First-principles data

germanium in Fd-3m, ordered substitutional alloy with Sn occupying 1/8 of the Ge sites, P-43m Ge7Sn cell, zero net charge, (111)[11-2] shear deformation with all other strains free to relax | r²SCAN | length of the most stretched Ge–Sn bond at 0% shear strain 2.595 angstrom | length of the most stretched Ge–Sn bond at 1.4% shear strain 2.598 angstrom | length of the most stretched Ge–Sn bond at 3.5% shear strain 2.603 angstrom | length of the most stretched Ge–Sn bond at 7% shear strain 2.611 angstrom | length of the most stretched Ge–Sn bond at 10.5% shear strain 2.619 angstrom | length of the most stretched Ge–Sn bond at 14% shear strain 2.628 angstrom